First-principles data

At the r2SCAN level, the neutral V_Na defect in RbNa₂ (Fd-3m, cubic) shows an E_vac (most electronegative element) of 0.30 eV and a total magnetic moment change ΔM upon vacancy formation of 0.00 μB. At the HSE06 level, the neutral V_O defect in SrNb₂O₄ (Pbcm, orthorhombic) shows an E_vac (most electronegative element) of 5.73 eV and a total magnetic moment change ΔM upon vacancy formation of 0.00 μB. According to r2SCAN, the neutral V_C defect in Zr₂WC₃ (C2/m, monoclinic) has an E_vac (most electronegative element) of 0.30 eV and a total magnetic moment change ΔM upon vacancy formation of 0.00 μB.